Computed values

NbMoVCrC2 (space group P4mm) was studied in RPA@r2SCAN, where its excess enthalpy over a mechanical mixture of P4mm NbMoCr2C2 and P4mm NbMoV2C2 equals -22.55 meV atom⁻¹.